DFT results

At the DFT (r2SCAN) level, HfCoAl₂ (space group Cmcm) shows a magnitude of the Co quadrupole coupling constant of 29.7 MHz, a highest ν_NQR(Co) of 6.25 MHz, a principal component of the electric field gradient at the aluminum site of 1.83 ×10²¹ V/m², a η of the EFG at Al of 0.11, a magnitude of the Al quadrupole coupling constant of 6.48 MHz and a highest ν_NQR(Al) of 1.94 MHz.